First-principles data

| crystal | symmetry | case | functional | remark | result |
|---|---|---|---|---|---|
| NH2/NH-terminated β-Si3N4(0001) (6.0 NH2 nm⁻², 6.0 NH nm⁻²) | - | reaction N-SiH2(NHtBu)* + NH2 → N-SiH2(NH2)* + NHtBu (ligand's substitution by a radical; following N-H* + SiH2(NHtBu)2 → N-SiH2(NHtBu)* + tBuNH2; the grafted Si is bonded to one NH of the surface), cell cross-section 1.50 nm² parallel to the surface | rev-vdW-DF2//r2SCAN+rVV10 | not checked against measurements; a barrierless path may exist | activation barrier (largest rise from a minimum to a saddle) 0.05 eV; transition-state energy (relative to the separated reactants) -0.31 eV; reverse barrier (from the adsorbed products) 0.32 eV; overall barrier (largest rise from any state to a later one, desorption included) 0.33 eV |
| clean InP(110) surface after uptake of 2.7 Cl atoms/nm² | - | removal of one surface atom as PCl3(g), simulation cell with a 1.47 nm² cross-section parallel to the surface | rev-vdW-DF2//r2SCAN+rVV10 | not checked against measurements; a rebuilt layer, which a real surface needn't reach; an upper bound | removal energy (at the easiest site found, with any ligands taken from the surface) 3.61 eV |
| the gas-phase protolysis Si(CH3)2(OCH3)2 + CH3OH → Si(CH3)(OCH3)3 + CH4 | - | - | transition-state theory with Eckart tunneling on r2SCAN-D4//ωB97X-D3(BJ) | the same calculation in ωB97M-V missed its lab check on rates | log10 of the rate constant in cm³ molecule⁻¹ s⁻¹ (100 °C, high-pressure limit) -36.4; log10 of the rate constant in cm³ molecule⁻¹ s⁻¹ (200 °C, high-pressure limit) -32.0; log10 of the rate constant in cm³ molecule⁻¹ s⁻¹ (300 °C, high-pressure limit) -29.0; log10 of the rate constant in cm³ molecule⁻¹ s⁻¹ (400 °C, high-pressure limit) -26.9 |
| splitting of adsorbed Al(CH3)2Cp into adsorbed Al(CH3)2 and adsorbed cyclopentadienyl on Al/Ru-terminated RuAl(110) | - | - | RPBE//rev-vdW-DF2 | this method puts whole depositions too far uphill; an adsorbate's ring lies on the surface, and has nearly left its metal | reaction energy (each species adsorbed separately) -0.52 eV |
| a single Sb adatom at an A step (with a square microfacet) of Zn(0001) | - | - | r2SCAN+rVV10 | this method missed its lab check on barriers | hopping barrier on the upper terrace 0.132 eV; hopping barrier along the step's foot 0.561 eV; barrier for descending the step by a hop, from its upper edge 0.088 eV; Ehrlich-Schwoebel barrier by a hop (descent saddle less terrace saddle) -0.043 eV; barrier for descending the step by exchange, from its upper edge 0.088 eV; Ehrlich-Schwoebel barrier by exchange (descent saddle less terrace saddle) -0.043 eV |
| amorphous Ga2O3 | - | one Kr atom | transition-state theory on r2SCAN on r2SCAN+rVV10 geometries | not checked against measurements; a learned potential made the glass; uncertain by an order of magnitude or more; a real film may be far more permeable; in some cells a lower path may be missing, or the barrier is only a lower bound for its path | log10 of the permeability in mol/(m s Pa) (dilute gas, 25 °C, median over 5 cells) -101.1; log10 of the permeability in mol/(m s Pa) (dilute gas, 200 °C, median over 5 cells) -69.1; log10 of the permeability in mol/(m s Pa) (dilute gas, 400 °C, median over 5 cells) -52.9 |
| rutile cell of 16 TiO2 formula units with 2 Ti replaced with In and 1 O atom removed | - | lowest-energy arrangement identified, unstressed, P1, a ≤ b in the ideal rutile setting, single-domain constant-strain response at 0 K | DFT-PBEsol | the same calculation in r2SCAN+rVV10 missed its lab check; the rutile cell can't hold a distortion that may lower it; undoped rutile TiO2 comes out much too soft | lowest principal static permittivity 32.9; middle principal static permittivity 85.3; highest principal static permittivity 163 |
| amorphous Ga-Zn oxide (Ga:Zn = 5:1) | - | Ga atom (bonded to 4 O at 1.79 to 1.89 Å) (the lower in coupling of 2 such), defect-free, quenched sample 8 | HSE06 on r2SCAN geometries | such values missed their lab check; a learned potential made the glass; the sign means little, as η is near 1 | quadrupole coupling C_Q of ⁷¹Ga -20.8 MHz |
| shorted capacitor of tetragonal (P4mm) BaTiO3 (001) between Ru(0001) electrodes | - | 11 cation planes thick, ending in BaO, hcp Ru strained to fit the film, single domain | r2SCAN+rVV10 | not checked against measurements | mean out-of-plane polar cation-anion offset in the bulk 0.14 Å |
| near-interface H interstitial in HfO2/Si(001) | - | 0.7 Å into the amorphous HfO2 from interface 1, the upper (001) face of Si against HfO2, bonded to 1 O at charge +1, bonded to 1 Hf + 1 Si at charge -1 | hybrid DFT (HSE06) | one site in one model; shallow levels aren't counted; its depth differs with its charge | stable charge across the gap of Si 1 e |
| *SiI3 → *SiI2 + *I on Mo5Si3(110) (Si-terminated) | - | - | rev-vdW-DF2 | not checked against measurements | reaction energy (each species adsorbed separately) -0.90 eV |
| trigonal Pt2Al3 | P-3m1, no. 164 | unsupported (10-10) film with a thickness of 2.99 nm, made, 25 atomic planes, top and bottom surfaces terminated by aluminum | DFT (r2SCAN) | not checked against measurements | excess energy over the bulk crystal (0 K, surplus atoms referred to Al metal) 0.091 eV/atom; excess energy per nominal surface area (0 K, surplus atoms referred to Al metal) 1.37 J/m² |
| clean (101) face of TiO2 in the anatase structure | - | O atom (bonded to H and C; donating an H bond to O) of intact adsorbed CF3COOH, surface concentration Γ = 0.86 nm⁻² | r2SCAN ΔSCF on r2SCAN+rVV10 geometries | not checked against measurements | core-level O 1s binding-energy shift (relative to O bonded to H and C in gaseous CF3COOH) -2.28 eV; initial-state part of the O 1s shift (relative to O bonded to H and C in gaseous CF3COOH) -0.28 eV; final-state (screening) part of the O 1s shift (relative to O bonded to H and C in gaseous CF3COOH) -2.00 eV |
| orthorhombic MoN | Pnma, no. 62 | gallium diffusing by the vacancy mechanism, on the Mo site, paired with a V_Mo, axes b < c < a | optB86b-vdW on r2SCAN geometries | not checked against measurements; the perfect host can distort, which makes this less sure; a structure wasn't relaxed in its final electronic state | solute-vacancy binding energy (positive if they attract) 0.60 eV |
| wurtzite GaN | P63mc | F on N's site next to Mn on Ga's site, in its lowest form at each charge | DD-r2SCAN | not checked against measurements | lowest principal value of the elastic dipole (positive if it expands the crystal) (charge +1, Fermi level at the valence band top) 8.5 eV; middle principal value of the elastic dipole (positive if it expands the crystal) (charge +1, Fermi level at the valence band top) 11.7 eV; highest principal value of the elastic dipole (positive if it expands the crystal) (charge +1, Fermi level at the valence band top) 12.4 eV |
| trigonal W2C | P-31m, no. 162 | N bound to the W vacancy, N adjacent to 5 W and 2 C, including the cost of creating the W vacancy, relative to gas-phase N2 and pure tungsten | r2SCAN+rVV10 on rescaled r2SCAN geometries | not checked against measurements | solution energy (without zero-point energy) 1.37 eV; solution energy (with zero-point energy from r2SCAN) 1.40 eV |
| cubic Cu | Fm-3m, no. 225 | solute element Mg at the (100)-oriented free surface, one Mg solute per 7.6 Å of ledge, unreconstructed vicinal (9 -1 1) face with ledges along [011] and terraces 11.4 Å across, energy zero taken as Mg embedded mid-terrace in the top layer, replacing one Cu | DFT-PBEsol | not checked against measurements | site energy (in place of a step-edge Cu atom) 0.02 eV; site energy (in place of a top-layer Cu atom at the step's foot) 0.32 eV; site energy (attached to the step as an adatom, with the extra Cu atom at the bulk's energy) 0.08 eV; site energy (as an adatom on the terrace, with the extra Cu atom at the bulk's energy) 0.62 eV |
| the aqueous cleavage of the Al-O bond of AlF2(H2O)-OAl(OH)2(H2O) (a cluster model of Al2O3) by HF with H3O⁺ | - | 3 further explicit waters, etchant at 1 mol/L, its parts already together, a path on which the metal first binds the new group | ωB97M-V/SMD//B3LYP-D4 | this method missed its lab check; the change with temperature is unreliable; the metal has fewer neighbors than in many solids, so may react far more easily than its film; the metal may hold too few waters; ωB97M-V's barriers on metals are below measured ones; forms with a further bridge, which can be much lower, were left out | Gibbs energy barrier at 80 °C (largest rise from the reactants or any minimum reached first) 43.1 kJ/mol; log10 of the Eyring rate per bond in s⁻¹ (80 °C, 1 mol/L of preassociated etchant) 6.5 |
| α-cristobalite SiO2 cut along the (101) plane and hydroxylated to 4.9 Q³ Si–OH groups per nm² | - | etch step (*NH)SiF2(CH3) + HF(g) + NH3(g) → *NH2 + NH3(g) + SiF3(CH3)(g) (HF breaking the last Si-N back bond, with NH3 as the proton's relay), computational cell spanning 1.63 nm² in the surface plane | HSE06-D3(BJ)//r2SCAN+rVV10 | r2SCAN+rVV10 missed its lab check on barriers; a better way to the gas may need less; a lower path may exist; a proton is already shared or passed in the adsorbed state | overall barrier (largest rise from any state to a later one, desorption included) 1.32 eV |
| hexagonal Ta2AlC | P6_3/mmc, no. 194 | zirconium diffusing by the vacancy mechanism, from substitutional Zr on the Al sublattice plus an Al vacancy, the most stable pair having Zr on an Ta site | optB86b-vdW on r2SCAN geometries | not checked against measurements; the host rearranges differently round the pair and the lone vacancy | solute-vacancy binding energy (positive if they attract) 0.19 eV |
| gaseous OsS3 | - | name: osmium trisulfide | binary-encounter-Bethe (BEB) theory on G0W0 levels//ωB97X-D3(BJ) | not checked against measurements | total electron-impact ionization cross section at 10 eV 0.105 Å²; total electron-impact ionization cross section at 12 eV 1.30 Å²; total electron-impact ionization cross section at 15 eV 4.12 Å²; total electron-impact ionization cross section at 20 eV 8.30 Å²; total electron-impact ionization cross section at 30 eV 13.4 Å²; total electron-impact ionization cross section at 50 eV 16.7 Å² |
| an NbOI2-type monolayer of TiOCl2 | - | relaxed from a polar start | HSE06 on r2SCAN+rVV10 geometries | not checked against measurements; another form is lower than the polar one | in-plane 2D polarization 211 pC/m; effective charge of a metal atom over its polar displacement 9.0 e |
| H2 on Ru/Si-terminated RuSi(110) (CsCl type) with 6.2 P/nm² precoverage | - | 0.97 nm² of surface per periodic cell | rev-vdW-DF2 | this method missed its lab check on clean surfaces; it binds differently on the clean surface | change in adsorption energy from the clean surface (positive if weaker) 0.26 eV |
| Al(CH3)2Cl adsorbed on Al/Co-terminated CoAl(110) precovered with 3.3 CH2CHCH2 per nm² | - | 0.91 nm² cell | rev-vdW-DF2 | this method missed its lab check on clean surfaces | adsorption energy (negative if bound) -1.47 eV |